Calculated properties

When the AgCoAl(100) surface (I4mm) (4.3 Å film) is calculated with DFT (PBEsol), the electronic DOS in a window of about ±0.2 eV centered on the Fermi energy is 1.501 states/eV per atom.
We ran r2SCAN meta-GGA on a (110)-oriented film of MnCoPtNi (about 8 Å thick (on the ordered crystal's own axes), with Fe for the outermost Mn) and found that its electronic DOS in a window of about ±0.2 eV centered on the Fermi energy is 0.724 states/eV per atom, its spin polarization ratio near the Fermi energy is -54.29 % and its max. atomic spin moment m_s is 3.568 Bohr magnetons.